When gas-phase CH₃OH activation by RhCl(CO) through oxidative addition to yield RhH(CH₃O)Cl(CO) is calculated with CCSD(T)//ωB97X-D3(BJ) (remark: the same calculation in ωB97M-V missed its lab check on activation energies; its basis overbinds saddles with such heavy atoms, so the barrier is probably too low), the activation enthalpy ΔH‡ at 298 K for the singlet pathway from isolated reactants is 9.9 kJ/mol.

When a freestanding Hf₀.₅Zr₀.₅O₂ membrane with (110) faces and 6 cation layers, derived from the tetragonal P42/nmc polymorph (indexed on a 3.6 × 3.6 × 5.2 Å cell, Hf and Zr in alternate planes, in-plane lattice relaxed, with areas as cut, bare) is calculated with r2SCAN+rVV10 (remark: this method missed its lab check), the cation layer 1–2 spacing change vs. bulk (layer 1 at surface, avg. of both sides) is 3.4 %, the cation layer 2–3 spacing change vs. bulk (layer 1 at surface, avg. of both sides) is 1.6 % and the cation layer 3–4 spacing change vs. bulk (layer 1 at surface, avg. of both sides) is 1.2 %.

When the homogeneous gas reaction in which BBr₃ and SiH₃N(CH₃)₂ swap ligands to yield BBr₂N(CH₃)₂ and SiH₃Br is calculated with ωB97X-D3(BJ), the B–Br interatomic distance for the bond that reacts in the first reactant is 1.89 Å, the MBO of the reacting B–Br bond in reactant 1 is 1.38, the B Hirshfeld charge (first reactant) is 0.09 e, the Si–N bond length (reacting bond, second reactant) is 1.72 Å, the Si–N Mayer bond order in the second reactant (reacting bond) is 1.11 and the charge on the silicon centre in the second reactant by Hirshfeld partitioning is 0.34 e.

We ran rev-vdW-DF2 on the surface reaction Ti(CH₃)(NH₂)Cl₃(ads) + H(ads) → Ti(NH₂)Cl₃(ads) + CH₄(ads) on N/Ti-terminated TiN(100) and found that its breaking Ti-C bond distance at the TS is 2.52 Å, its transition-state C–H distance for the bond being formed is 1.50 Å, its absolute value of the transition-state imaginary frequency, frozen slab is 1387 cm-1, its net charge on the adsorbate at the saddle point (Bader partitioning) is -0.74 e and its E_ZPE(TS) − E_ZPE(IS) is 0.02 eV.

We ran scalar-relativistic LDA on a pair of neutral Li and In atoms in vacuum (CM-frame energies, classical scattering off the repulsive wall of the lowest electronic state found) (remark: not checked against measurements) and found that its σm at 100 eV is 2.14 Å², its σm at 300 eV is 1.11 Å², its σm at 1000 eV is 0.470 Å² and its σm at 3000 eV is 0.189 Å².

When *CH₃CHC → *CH₂CHC + *H over Ru(0001) is calculated with harmonic transition-state theory on rev-vdW-DF2 (remark: this method missed its lab check on barriers), the log10(k1/s⁻¹), forward step, T = 200 °C is 6.8, the log10(k1/s⁻¹), forward step, T = 300 °C is 7.9, the log10(k1/s⁻¹), forward step, T = 400 °C is 8.6 and the base-10 logarithm of the per-site reverse rate constant in s⁻¹ at 300 °C and unit coverages is 5.7.

We ran transition-state theory with Eckart tunneling on PW6B95-D3(BJ)//ωB97X-D3(BJ) (ωB97X-V for some structures) on the gas-phase reaction MoOF4 + Si(CH3)(OSiH3)3 → MoO(CH3)F3 + SiF(OSiH3)3 (second reactant: a molecular model of a methyl; surface modeled: a low-k organosilicate) (remark: not checked against measurements; another of the model's groups binds in the highest saddle, which may lie too low) and found that its log10 of the high-pressure-limit rate constant (cm³ molecule⁻¹ s⁻¹) at 100 °C is -37.1, its log10 of the high-pressure-limit rate constant (cm³ molecule⁻¹ s⁻¹) at 200 °C is -32.6, its log10 of the high-pressure-limit rate constant (cm³ molecule⁻¹ s⁻¹) at 300 °C is -29.7 and its log10 of the high-pressure-limit rate constant (cm³ molecule⁻¹ s⁻¹) at 400 °C is -27.5.

When a B-on-Ga substitution next to a Ga-site vacancy in alpha-GaN (charge -3, C1 symmetry, local vibrational mode: the 3rd highest of 6 found about its light atoms, in a phonon gap) is calculated with r2SCAN (remark: the defect has a further local mode, which wasn't calculated; further local modes may be missing), the KE(defect B)/KE(mode) is 0.40, the fractional contribution to the mode's kinetic energy from the larger contributor of 2 nitrogen atoms 1.70 Å from the defect's boron is 0.19, the modal KE fraction (N neighbour, 1.73 Å from defect B) is 0.11, the KE(N)/KE(mode) for N at 1.70 Å from defect B (lower ratio of 2 such atoms) is 0.09, the modal KE fraction (N neighbour, 1.51 Å from defect B) is 0.02 and the vibration angle of the defect's B atom with respect to the c-axis is 80 degrees.

We ran HSE06 on interstitial Tc in diamond cubic Si in Fd-3m (charge -1, spin 1, about Td symmetry, nucleus: Si with 4 Si at 2.31 to 2.38 Å and 1 Tc at 2.46 Å, 2.46 Å from the atom with the most spin, mean of 4 alike) (remark: sensitive to the k-mesh; the isotropic part lacks core polarization) and found that its isotropic hyperfine interaction with the ²⁹Si nucleus is -5.69 MHz and its anisotropic part b of the silicon-29 hyperfine interaction (where A∥ = a + 2b) is 4.38 MHz.

When interstitial hydrogen in amorphous indium gallium zinc oxide (In:Ga:Zn = 2:2:1) (averaged across sites) is calculated with HSE06 (relaxed in HSE06) (remark: a learned potential made the glass; not checked against measurements; some of its traps are shallow in r2SCAN, and may ionise in a larger cell), the energy of a hydroxyl group with two neighbouring trapped electrons, referenced to the hydride (net charge -1) is -0.56 eV.

We ran transition-state theory on r2SCAN+rVV10 on the etch step (*O)SiF3 + HBr(g) → *OH + SiBrF3(g) (HBr breaking the last Si-O back bond; once the site has reacted with 1 HF) on hydroxylated α-quartz SiO₂(0001) (9.7 geminal silanols/nm²) (1.44 nm² surface cell) (remark: this method missed its lab check on barriers) and found that its log₁₀ of the barrier-crossing rate (s⁻¹ per free site) from the gas phase at 25 °C and 1 Torr is -21.1, its log₁₀ of the barrier-crossing rate (s⁻¹ per free site) from the gas phase at 250 °C and 1 Torr is -11.2, its log₁₀ of the barrier-crossing rate (s⁻¹ per free site) from the gas phase at 600 °C and 1 Torr is -5.8, its log10 of the elementary-step rate constant in s⁻¹ from the adsorbed state at T = 25 °C is -14.7 and its log10 of the elementary-step rate constant in s⁻¹ from the adsorbed state at T = 250 °C is -3.2.

We ran HSE06+rVV10 on r2SCAN+rVV10 geometries on an isolated Au atom on suspended defect-free single-layer h-BN, strained 4% biaxially in tension (remark: not checked against measurements) and found that its permeation barrier across the sheet, referenced to the landing site is 7.18 eV.

When CH₃CH₂CH₂C* → CH₃CH₂CHC* + H* on the Al-terminated θ-CuAl₂(001) surface is calculated with rev-vdW-DF2 (remark: the surface itself rearranges), the breaking C-H bond distance at the TS is 1.82 Å, the absolute value of the transition-state imaginary frequency, frozen slab is 560 cm-1, the net charge on the adsorbate at the saddle point (Bader partitioning) is -2.26 e and the E_ZPE(TS) − E_ZPE(IS) is -0.18 eV.

When the aqueous half-reaction [MoO3(OH)]⁻ + H2O + H⁺ + e⁻ ⇌ [MoO(OH)4]⁻ is calculated with r2SCAN-D4/SMD//B3LYP-D4 with no outer waters (remark: the same calculation in ωB97M-V/SMD missed its lab check; the method's mean absolute error on like measurements is 0.26 V), the standard reduction potential vs. SHE is -0.50 V.

When the gas-phase electron-impact dissociative ionization e + OsF₃ → OsF₂⁺ + F + 2e is calculated with PBE0-D3(BJ)//ωB97X-D3(BJ) (remark: not checked against measurements), the thermodynamic energy threshold E_thr at 0 K is 13.57 eV.

We ran LAK on r2SCAN geometries on an O atom (bonded to 2 In and 1 Ga; 3.13 Å from the defect) at an O vacancy holding one H (charge -1; as H on metal; the missing O was bonded to 2 In and 2 Zn; nearest metals Zn at 2.1 Å, In at 2.2 Å, In at 2.3 Å, Zn at 2.3 Å and Ga at 3.4 Å) in reduced-density amorphous InGaZnO₄ (ρ = 5.24 g cm⁻³) (remark: such values missed their lab check; a learned potential made the glass; it may ionize in a larger cell; metals trap two of the electrons, and in HSE06 such forms are almost never as stable as charge +1) and found that its ¹⁷O NMR quadrupolar coupling parameter C_Q is 4.44 MHz.

When CNH adsorbed on Si-terminated ZrSi2(021) (axes c < a < b) is calculated with r2SCAN+rVV10//rev-vdW-DF2 (remark: the same calculation in rev-vdW-DF2 missed its lab check), the ΔEf (vs. CH₄(g), NH₃(g), H₂(g)) is 2.04 eV.

When NH₃ adsorbed at a fluorinated α-Al₂O₃(1-102) surface carrying 8.2 singly coordinated and 8.2 bridging F atoms per nm² (molecularly adsorbed at 0.82 per nm²) is calculated with r2SCAN+rVV10 (remark: the surface is metastable, as it has a lower form; a bond of the surface opens), the shortest N_ads–Al_surf bond distance is 1.97 Å, the shortest hydrogen bond donated by the adsorbate's N-H group, H···F distance is 1.88 Å and the largest Δd(N-H) on adsorption is 0.013 Å.

When an As-on-O substitution in beta-Ga₂O₃ (O site surrounded by 3 Ga atoms averaging 1.91 Å away, m_tot(q = +1) = 0 μB, m_tot(q = 0) = 1 μB, q = +1 not in its ground-state configuration) is calculated with HISS (remark: a lower electronic state was found; one charge is never the lowest (negative U); one vibration describes it poorly; the host also self-traps holes; such values missed their lab check), the photoluminescence linewidth at 0 K for recombination of a valence-band hole with the defect in charge state 0 is 0.40 eV.

We ran r2SCAN-D4//PBE0-D3(BJ) on the gas-phase reaction ReCp(CO)2(NCMe) → ReCp(CO)2 + MeCN (NCMe: acetonitrile) (remark: not checked against measurements) and found that its BDE_298 is 187.3 kJ/mol.

When the reaction Zn* + F* + CH3COOH(g) → Zn(CH3COO)* + HF(g) at a top Zn atom (originally bonded to 4 F and 1 O) on (10-10) surface of fluorinated wurtzite-type ZnO, 11.9 F atoms/nm² (1.34 nm² surface cell) is calculated with HSE06-D3(BJ)//r2SCAN+rVV10 (remark: not checked against measurements; the surface is metastable, as it has a lower form), the reaction energy of the ligand uptake step is -0.38 eV.

We ran rev-vdW-DF2 on bond cleavage in Mo(NH₂)Cl* yielding Mo(NH)Cl* and H* on the Mo/N-terminated (001) facet of β-phase Mo₂N (remark: this method puts whole depositions too far uphill; the program warned about an electronic state) and found that its ΔE of reaction with adsorbates at infinite separation is -0.12 eV.

When gaseous Cu(N2)⁺ (singlet, cation of: (dinitrogen)copper) is calculated with ωB97X-D3(BJ), the zero point energy (ZPE) is 0.201 eV.

When polar orthorhombic (Pca21) HfO₂ with In on 6.25% of the cation sites and Nb on 6.25% of the cation sites (fully relaxed, one Hf₂₈In₂Nb₂O₆₄ SQS, uniform switching through the tetragonal P4_2/nmc structure) is calculated with PBEsol (remark: the same calculation in r2SCAN+rVV10 missed its lab check; the tetragonal structure is distorted; real films switch at far lower fields), the intrinsic switching field from the maximum slope of the energy path, forward is 17.2 MV/cm and the ideal coercive field from the steepest point of the switching energy profile, backward is 17.9 MV/cm.

When O on N's site in a stack of monoclinic HfO2(010) between TiN(001) electrodes with 7.5 more O per nm² (interface 1, electrode-side interfacial plane, coordination 5 Ti, 9.4×10^13 cm^-2) is calculated with PBEsol (remark: one site in one model; not checked against measurements), the formation energy at the Fermi energy of the electrode, using O₂ and N₂ molecules as chemical potential references is -2.89 eV.

When Ni in an interstitial position in W₂C in P-31m is calculated with r2SCAN (remark: not checked against measurements), the heat of solution of Ni from bulk nickel is 2.37 eV.

When an O vacancy with added 2 F near the interface of monoclinic HfO2(001) on amorphous SiO2 (0.2 Å into the monoclinic HfO2 from interface 1) is calculated with HSE06 (remark: one site in one model; the defect moves or rebonds away from this site; includes a wider rearrangement of the stack; not checked against measurements), the binding energy (positive if bound) relative to 2 free F atoms (Fermi level at the VBM of monoclinic HfO2) is 1.91 eV and the binding energy (positive if bound) relative to 2 free F atoms (Fermi level at mid-gap of monoclinic HfO2) is 7.59 eV.

We ran rev-vdW-DF2 on NiF₃ in R-3 (remark: not checked against measurements; open d shells are described poorly without a U) and found that its heat of formation is -1.67 eV/atom.

When P impurity at the Sigma 3 (111) symmetric tilt boundary about [1-10] in bcc W (most stable interstitial site, solute coverage of 1 atom per 0.70 nm²) is calculated with r2SCAN (remark: this method missed its lab check), the segregation energy ΔE_seg from a bulk W substitutional site (negative if bound) is -2.90 eV.

When a Ga atom (with a share of the trapped electrons; neighbours O at 1.88, 1.97 and 2.02 Å; H at 1.71 Å; nearest metal In at 2.59 Å; 1.71 Å from the defect) at an O vacancy holding one H (charge -1; as H on metal; the missing O was bonded to 3 Ga; nearest metals Ga at 1.8 Å, Ga at 1.9 Å, Ga at 2.2 Å, Ga at 3.3 Å and Ga at 3.9 Å) in amorphous In-Ga oxide (In:Ga = 1:5) is calculated with r2SCAN ΔSCF (remark: not checked against measurements; a learned potential made the glass; metals trap two of the electrons, and in HSE06 such forms are almost never as stable as charge +1; without the cell's charged background, about 0.2 eV higher per unit of positive charge), the Ga 2p XPS binding energy shift vs. the mean over Ga atoms in the defect-free film is -0.48 eV.

We ran r2SCAN on the fcc Ir(111)/O/fcc Ir(111) junction with 15.6 O atoms per nm² (order bottom → top, close-packed rows parallel, leads in twin relation) (remark: an idealized interface; a lower structure may exist) and found that its Q_Bader/A of the O is -13.2 e/nm².

When nickel-doped HfO₂ in the polar Pca2_1 phase, Ni on 9.38% of cation sites with compensating V_O on 4.69% of O sites (fully relaxed, single Hf₂₉Ni₃O₆₁ SQS) is calculated with LDA (remark: not checked against measurements), the a lattice parameter is 5.146 Å, the cell length b is 4.965 Å and the lattice constant c is 4.995 Å.